Computed values

With harmonic transition-state theory on rev-vdW-DF2, we obtain for the dissociation of Si(CH3)(OC(CH3)(CHC(CH3)(O)))* into SiOC(CH3)(CHC(CH3)(O))* and CH3* on the Mo(110) surface (remark: this method missed its lab check on barriers) a lg(k_fwd/s⁻¹) at 200 °C of 0.7, a lg(k_fwd/s⁻¹) at 300 °C of 2.8, a lg(k_fwd/s⁻¹) at 400 °C of 4.3 and a log10(k_rev/s⁻¹) at 300 °C, per site at unit coverages of 4.1. Calculations on one Fe atom on unsupported monolayer 1H-MoS2 with a 21.8° tilt boundary of pentagon-heptagon pairs, S-S bonded (adsorption site, 120-atom periodic sheet) with HSE06+rVV10 on r²SCAN+rVV10 geometries (remark: the cell has a second, opposite boundary) yield a HOMO energy referenced to vacuum at the atom-bearing face of -5.79 eV and a lowest unoccupied molecular orbital (LUMO) energy with respect to the vacuum on the atom's side of the sheet of -5.41 eV. Calculations on the reaction Zn(N2H4)* + N2H4(g) → Zn(N2H4)2* at a top Zn atom (originally bonded to 4 F and 1 O) on (10-10) surface of fluorinated wurtzite-type ZnO, 11.9 F atoms/nm² (cell area 1.34 nm²) with HSE06-D3(BJ)//r²SCAN+rVV10 (remark: not checked against measurements; a state may be metastable; the surface is metastable, as it has a lower form) yield a ligand uptake energy (negative = exothermic) of -1.48 eV. With TASK, we obtain for Al2O3/GaN(0001) interface with a nearby oxygen vacancy (interface 2 between GaN (N face, (000-1)) and amorphous Al2O3, 2.9 Å into the Al2O3, 3 Al nearest neighbours) (remark: one site in one model; a metastable level in HSE06; the same calculation in HSE06 missed its lab check) a defect transition level (+1/0) above EV of GaN of 1.05 eV. Calculations on substitutional defect Os_Mo in an unsupported 2H-MoSe2 sheet one monolayer thick with r²SCAN+rVV10 (remark: not checked against measurements) yield an E_f(q = 0), μ_Os = μ(hcp Os), μ_Mo = μ(bcc Mo) of 2.95 eV. With r²SCAN, we obtain for a trivalent silicon defect bonded to three Si atoms near the interface of HfO2/SiO2 on Si(001) (d = 0.6 Å into Si, interface 1: upper Si(001)/SiO2) (remark: one site in one model; one charge is only metastable; the same calculation in HSE06 failed its lab check) an energy of the +1/0 charge transition level above the valence-band maximum of silicon of -0.15 eV. Calculations on interstitial H near the interface of Si3N4 on the polar faces of Al0.25Ga0.75N (5.4 Å into the amorphous Si3N4 from interface 2, the N face, (000-1), of Al0.25Ga0.75N against Si3N4, bonded to 1 N at charge +1, bonded to 1 Si at charge -1, Fermi level at the VBM of Al0.25Ga0.75N, against H2 molecules) with HSE06 (remark: one site in one model; includes a wider rearrangement of the stack; not converged with the cell's size; not checked against measurements) yield a formation energy for a defect charge of 0 of 1.25 eV. Calculations on the reaction Rh(cyclo[CH2CH2CHCHCH2CHCHCH])* → Rh* + cyclo[CH2CH2CHCHCH2CHCHCH]* on Rh(111) with rev-vdW-DF2 (remark: a much lower path may exist; DFT didn't follow the whole path) yield a rhodium-carbon distance in the activated complex (bond being broken) of 2.02 angstrom, a modulus of the imaginary harmonic frequency of the transition structure on a rigid slab of 114 cm⁻¹, a total net Bader charge of the adsorbed species in the TS geometry of -0.10 e and a zero-point vibrational energy correction to the forward reaction barrier of -0.18 eV.